First-principles data

formula, symmetry, system, theory, result
zirconium indium antimonide ZrInSb₂, "Amm2, #38", "(0 1 0)-oriented surface, slab thickness = 4.0 Å", DFT-PBEsol, theoretical VBM–CBM gap 0.00 eV
Fe₂Ni₇ intermetallic, "P3̄1m, #162", "(0001)-oriented surface, slab thickness = 18.1 Å", DFT-r2SCAN, mean nearest-neighbor separation 2.454 Å; slab thickness between the outermost nuclei 16.06 Å; minimum distance between any two atoms 2.436 Å